r2SCAN+rVV10 gives hexagonal V2AlC(0001) with a cubic TiN(100) overlayer a work of separation of 3.08 J/m², a shortest distance across of 2.08 Å and a contact potential of -2.07 eV.